Simulation summary

When lithium yttrium scandium oxide (Li2YScO4) (space group P2/c) is calculated with GGA-PBEsol, the heat of formation is -3.01 eV per atom.
When cesium lanthanum copper selenide (CsLa2CuSe6) (space group C2/c) is calculated with HSE, the calculated minimum direct band gap is 1.52 eV.
We ran HSE06+D3 on TiGeBr6 (space group R3) and found that its volume is 28.2 A^3/atom.
When CoO(OH)·H2O (space group P1) (spin polarization neglected) is calculated with r²SCAN+rVV10, the calculated band gap is 2.02 eV.